Sn5GeSi5C (Cm) | GFN1-xTB (tight binding) (remark: doubtful: it includes the strain energy of another functional's geometry) | energy of mixing from Sn6Si5C and Ge6Si5C in the Cm structure: -56.32 meV/atom